Computed values

According to rev-vdW-DF2, adsorbed Al(CH3) on Cu(111) has a closest Al(ads)–Cu(surf) contact of 2.42 Å, an Al–C bond length in the adsorbate of 1.95 Å and a C–H bond length in the adsorbate of 1.10 Å.